{"compound": "o-Hf0.5Zr0.5O2(100) on a-SiO2", "system": "Hf atom (bonded to 6 O at 1.94 to 2.59 Å and 1 Si at 2.96 Å; 2.0 Å from the defect's centre; 1.3 Å into the orthorhombic Hf0.5Zr0.5O2 from the interface) at an O vacancy (charge 0; 0.4 Å into the orthorhombic Hf0.5Zr0.5O2 from the interface) in a stack", "method": "r2SCAN ΔSCF on HSE06 geometries", "remark": "atoms' shifts narrowly missed their lab check; one small model of the interface; the alloy is an ordered stand-in; the frozen core made Hf's shifts 21% too large in test molecules", "core-level Hf 4f binding-energy shift (relative to the same atom without the defect) [eV]": -0.24}
{"compound": "amorphous HfO2/amorphous SiO2 heterostructure", "system": "Hf atom (bonded to 8 O at 2.10 to 2.42 Å; 4.6 Å from the defect's centre; 2.0 Å into the amorphous HfO2 from the interface) at interstitial O (charge +2; 5.4 Å into the amorphous HfO2 from the interface) in a stack", "method": "PBEsol ΔSCF on HSE06 geometries", "remark": "atoms' shifts narrowly missed their lab check; one small model of the interface; includes a wider rearrangement of the stack; the frozen core made Hf's shifts 21% too large in test molecules", "core-level Hf 4f binding-energy shift (relative to the same atom without the defect) [eV]": 0.10, "initial-state part of the Hf 4f shift (relative to the same atom without the defect) [eV]": 0.13, "final-state (screening) part of the Hf 4f shift (relative to the same atom without the defect) [eV]": -0.03}